DFT results

non-crystalline InGaZnO4 formed by cooling at 270 kelvin per picosecond, O atom (bonded to 2 In and 1 Ga at 1.83 to 2.16 Å), quenched sample no. 2, free of defects by HSE06 on r²SCAN geometries (remark: such values missed their lab check; a learned potential made the glass) -> C_Q(¹⁷O) 4.21 MHz